Crystal, Symmetry, Functional, Remark, Debye temperature from elastic constants [K], expt.
wurtzite AsGa, P6₃mc, PBE+D3, -, 323.2, "AsGa (F-43m): Debye temperature = 363 K (single crystal, 300 K, calorimetric)"
AlAs₂Ga₅P₄, Cm, GFN1-xTB (tight binding), -, 351.5, -
Co₃Fe, Pm3̄m, LDA, not the ground state, 610.5, -
Si₂Sn, P3m1, r²SCAN, -, 397.8, -
ClHLi₂Se, Imma, MACE-MPA-0 (machine-learned potential), -, 199.5, -
O₄ScTa, P1̄, PBEsol, -, 541.5, -
chalcopyrite GaLiTe₂, -, PBE+D3, -, 197.6, -
ZnSiN2, R-3m, optB88-vdW, -, 727.2, -
Co, Fm3̄m, PBE, -, 512.9, Debye temperature = 410 K (cubic)
Br₂ClTl₃, P6̄m2, PBE, -, 95.31, -
wurtzite GaN, P63mc, PBE, -, 609.9, Debye temperature = 608 K
CTaW, P3m1, r²SCAN, -, 462.9, -